Computed values

r2SCAN run on c-indium(III) oxide, nearest-neighbor Mg_In–Sn_In pair finished: (+/0) defect level above the top of the valence band = -0.02 eV